Calculated properties

compound	space group	method	computed electronic band gap [eV]
ScPdAgZn	F4̄3m	WC	0.0
Y₄Ag₃AuTe₂	Imm2	DFT-r2SCAN	0.0